DFT results

- rhombohedral CaGa2SnO6 [R3]: r2SCAN meta-GGA average Bader charge of Ca 1.60 e, average Bader charge of Ga 1.98 e, average Bader charge of Sn 2.53 e, average Bader charge of O -1.35 e
- orthorhombic LiV2O5 [Pnma]: r2SCAN+U effective mass of electrons 18.00 m_0
- hexagonal MgGa2P2 [P63/mmc]: r2SCAN meta-GGA bare Drude plasma energy 1.55 eV, minimum unscreened plasma energy over polarizations 1.32 eV, position of the lowest plasmon resonance 0.54 eV, interband transition threshold 1.83 eV, transparency window width above the plasmon energy 1.29 eV, solar absorptance of an opaque sample 66 %
- tetragonal La2RhPt3Ga4 [P-4m2]: r2SCAN meta-GGA real part of the relative permittivity at 633 nm -3.3, imaginary part of the dielectric function at 633 nm 14
- monoclinic Sr4Rh3C5 [C2/m]: r2SCAN meta-GGA mean imaginary dielectric constant ε₂ due to interband transitions at wavelengths of 800 to 2500 nm 14
- monoclinic BaW2TeO9 [P21]: r2SCAN meta-GGA shear elastic modulus 35.3 GPa, Young's modulus of elasticity 89.5 GPa, Poisson ratio (ν) 0.27, ρ 7.02 g/cm^3, B 61.8 GPa, universal anisotropy index A^U 0.20
- SrMn2Sb2 [P-3m1]: r2SCAN+rVV10 convex hull distance ΔE_hull 0.0 meV/atom, cohesive energy 3.55 eV per atom, ρ 5.27 g/cm^3, ΔE_f with SOC -0.661 eV per atom
- Sr2P2TeO9 [P-1]: r2SCAN meta-GGA number of 2p electrons per oxygen atom in filled states 5.1, VBM-referenced center of mass of the occupied O 2p partial DOS -2.71 eV
- monoclinic TaVSe3 [C2/m]: r2SCAN meta-GGA site-averaged V spin moment (incl. induced contributions) 1.04 μB
- rhombohedral In2Sb3 [R-3m]: r2SCAN+rVV10 number of 5s electrons per indium atom in filled states 1.4, centre of gravity of the occupied In 5s states with respect to the Fermi energy -4.83 eV, number of 5p electrons per indium atom in filled states 1.7, number of 5s electrons per antimony atom in filled states 1.6, centre of gravity of the occupied Sb 5s states with respect to the Fermi energy -9.24 eV, number of 5p electrons per antimony atom in filled states 3.3
- C32H30Ag2N4O8 [P-1]: r2SCAN+rVV10 compression modulus 26 GPa
- triclinic Re3Te4Cl [P-1]: r2SCAN+rVV10 V/N 25.4 Å^3/atom